Computed values

We ran r2SCAN+rVV10 on AcCuSnSe3 in Cmcm and found that its lowest optical vibration at Γ is 36 cm⁻¹ and its top vibration frequency is 186 cm⁻¹.
We ran r²SCAN on YNb4TcRu4 in P4/mmm and found that its energy of formation is -0.34 eV per atom.
We ran r²SCAN on TiTaH4 in I41/amd and found that its volume is 7.4 Å³ per atom.
When elpasolite Cs2NaYF6 in Fm-3m is calculated with DD-r2SCANH with spin-orbit coupling, the excess of the least direct gap over the band gap by DD-r2SCANH is 0.00 eV.
When HfAu3 in Pmmn is calculated with r²SCAN, the density is 17.77 g/cm³, the energy above competing phases is -11 meV/atom, the cohesive energy is 4.66 eV/atom and the states at Fermi level is 0.41 per eV per atom.
When Cs2LiNbS4 in C2 is calculated with r²SCAN, the largest longitudinal piezoelectric stress coefficient is 0.20 C/m², the hydrostatic piezoelectric coefficient is 2.0 pC/N and the least principal strain coefficient in a field along the polar axis is -4.1 pC/N.
When ThCN in C2/m is calculated with r2SCAN+rVV10 (remark: without LO-TO splitting), the top optical phonon is 1891 cm⁻¹.
When Cs2LiVS4 in Fddd is calculated with DD-r2SCANH with spin-orbit coupling, the calculated band gap is 3.63 eV.
When DyBiOS2 in P4/nmm is calculated with r²SCAN, the energy of formation is -1.94 eV per atom.
When MgPd5In3Si in R3m (wavelength: 800, thickness: 10) is calculated with PBEsol, the least plasma energy over polarisations is 5.50 eV, the ratio of the second-greatest to the greatest of the three principal plasma energies is 1, the reflectance at 800 nm is 76 %, the plasmonic quality −ε1/ε2 at 800 nm is 1.47, the lightness L* is 74 and the redness a* is 4.
When TiSnO4 in Cmmm is calculated with derived from G₀W₀@r2SCAN, the calculated band gap by G0W0 is 3.66 eV.
When InGa2AsP2 in Imm2 (carriers: holes) is calculated with a calculation of masses (PBEsol's bands fitted to HSE06's, with spin-orbit coupling), the mean hole mass in HSE06 is 0.31 mₑ, the hole mass in HSE06, in the lightest direction is 0.14 mₑ, the hole mass in HSE06, in the heaviest direction is 1.77 mₑ, the density-of-states mass of the holes in HSE06 is 0.41 mₑ, the assured density-of-states mass of the holes in HSE06 is 0.41 mₑ and the complexity factor of the holes in HSE06 is 1.5.
When BiMg2InO6 in R3 is calculated with r²SCAN, the mean electron mass is 0.36 electron masses.
We ran r²SCAN on BaYO(BO3) in P-6 and found that its net moment is 0.00 μB per atom.
We ran r2SCAN+rVV10 on ThPb in Fm-3m and found that its density is 10.86 g/cm³, its energy above competing phases is 25 meV/atom, its cohesive energy is 5.19 eV/atom and its states at Fermi level is 0.25 per eV per atom. Experiment gives ThPb (tetragonal, related to α-ThSi2, I41/amd) a density of 12.51 g/cm³ (X-ray density, X-ray powder diffraction).
We ran PBEsol on LaTcPO in P4/nmm and found that its volume is 17.2 Å³ per atom.